First-principles data

crystal  space group  functional  result
TlCuZrTe2Se  Cmcm  r2SCAN+rVV10  Cu–Se nearest-neighbor distance 2.44 Å; Cu–Te nearest-neighbor distance 2.58 Å; Zr–Se nearest-neighbor distance 2.74 Å; Tl–Se nearest-neighbor distance 3.31 Å
AgHBr3  No. 2  r2SCAN+rVV10  electron effective mass along a direction 27° from [110] 2.8 m0; electron effective mass at 21° from the a axis 8.0 m0; electron effective mass along a direction 19° from the reciprocal axis c* 14 m0
silver bismuth scandium sulfide (Ag2BiScS4)  No. 10  r2SCAN  mh* (16° from c) 0.12 m0; hole mass 16° off the bc-plane normal 0.62 m0; mh* (∥ b) 0.80 m0
manganese vanadium sulfide (MnVS3)  No. 11  r2SCAN  principal EFG component Vzz at the Mn site -0.20 ×10²¹ V/m²; (Vxx − Vyy)/Vzz at the Mn site 0.37; Mn quadrupolar coupling magnitude 1.63 MHz; highest NQR transition frequency for Mn 0.475 MHz; principal EFG component Vzz at the V site 2.00 ×10²¹ V/m²; (Vxx − Vyy)/Vzz at the V site 0.57